crystal; space group; system; method; remark; result; observed
ordered Hf0.5Zr0.5Se2; -; two-dimensional structure, uniaxial Δa/a0 = -3%, with a the shortest lattice vector; GGA-PBEsol; -; "lattice constant a 3.621 Å; lattice parameter b 6.477 Å; average nearest-neighbor distance ⟨dNN⟩ 2.652 Å; vertical height h between the lowest and highest atoms 3.195 Å; distance from hafnium to the closest atom in its first coordination shell 2.645 Å; longest Hf bond length in the first coordination shell 2.660 Å"; -
cubic BaLaFe2O6; Fm-3m; -; LDA; -; "D(E) averaged from about 0.2 eV below to about 0.2 eV above EF 0.339 states/eV per atom; spin polarisation of the electronic states near the Fermi level -51.76 %; largest atomic spin magnetic moment 2.374 μ_B"; -
tetragonal Fe6PtGe; P4/mmm; -1.6% uniaxial strain parallel to [001]; WC; -; net spin moment 1.8 μ_B/atom; -
orthorhombic Ti2HfCN2; Imm2; -1% uniaxial strain parallel to [100]; GGA-PBEsol; -; mean atomic volume 10 A^3/atom; -
hexagonal ordered Cs3OI0.5Cl0.5; P-6m2; -; HSE06@PBE; -; calculated Eg^dir 3.206 eV; -
LaAlO3; P3m1; -; PBE+D3(BJ); -; heat of formation -2.8 eV atom⁻¹; LaAlO3 (perovskite, R-3c): formation enthalpy -3.7345 eV/atom (298 K)
wurtzite aluminum monophosphide; -; -; GGA-PBE; -; "second-order elastic constant C33 168.8 GPa; second-order elastic constant C44 37.63 GPa; ν_VRH 0.266; Vickers hardness predicted by an empirical model 6.898 GPa; polycrystalline P-wave velocity 7.884 km/s; transverse sound velocity vt of the polycrystalline aggregate 4.451 km/s"; AlP (zincblende, F-43m): Knoop hardness 500 kgf/mm²
cinnabar-type mercury(II) selenide; -; biaxial ε∥ = -0.5%, (0001) plane; PBE+D3(BJ); -; calculated Eg^dir 0.644 eV; unstrained HgSe (F-43m): band gap 0.0 eV (zero-gap material)
rhombohedral YSc2In2N5; R-3m; -; GGA-PBEsol; -; calculated Eg^dir 1.766 eV; -
rhombohedral ordered Mg0.5Zn0.5O; R-3m; -; GW (G₀W₀@PBEsol); -; calculated band gap Eg 4.6 eV; Mg0.5Zn0.5O (alloy): band gap 4.5 eV (film)
InGaAlSb3; Cm; started as Cm (form 2); RPBE; doubtful: it includes the strain energy of another functional's geometry; energy relative to the Cm phase (form 1) -4.75 meV/atom; -
trigonal ordered MoS1.75Se0.25; P3m1; biaxial ε∥ = -1.5%, (0001) plane; optB88-vdW; -; harmonic average of the effective mass of holes over crystal directions 1.129 m0; -
Fe3Pd2; P4/mmm; -; SevenNet-l3i5 (machine-learned potential); -; heat of formation -0.1 eV atom⁻¹; -
trigonal MgZn2O3; P3m1; biaxial ε∥ = +1.5%, (0001) plane; PET-OMAD-S (machine-learned potential); -; mean atomic volume 12 A^3/atom; -
rhombohedral YAlO3 (yttrium monoaluminate); R-3c; +2.25% [0001]/[1-100] shear strain; GGA-PBEsol; -; static dielectric constant κ 56; unstrained YAlO3 (Pnma): static permittivity 16 (300 K, at 10 GHz)
orthorhombic NbVP2; Imm2; biaxial ε∥ = -1.5%, (001) plane; GGA-PBE; -; mean atomic volume 15 A^3/atom; -
cubic InPt; Pm-3m; -; PET-OMat-S (machine-learned potential); -; mean atomic volume 18 A^3/atom; -
MgInGe; F-43m; -; GGA-PBEsol; without LO-TO splitting; highest Γ-point phonon frequency 180 1/cm; -
δ′-niobium(III) nitride; -; biaxial ε∥ = +3%, (0001) plane; PET-OMat-S (machine-learned potential); -; lowest zone-center optical phonon frequency (negative if imaginary) 152.3 1/cm; -
Mo2GaC MAX phase; -; -; GGA-PBEsol; -; heat of formation -0.2 eV atom⁻¹; -
KCeIrO4; I4mm; -; r²SCAN; -; net spin moment 0.0 μ_B/atom; -
tetragonal ordered AlP0.5Sb0.5; P-4m2; cell parameters taken from Al2AsSb; MACE-MPA-0 (machine-learned potential); -; lowest zone-center optical phonon frequency (negative if imaginary) 111.1 1/cm; -
hexagonal Zr3N; P6322; -; SevenNet-0 (machine-learned potential); -; mean atomic volume 18 A^3/atom; -
Sn2CdZnO4; P4/mmm; -; optB88-vdW; -; heat of formation -1.1 eV atom⁻¹; -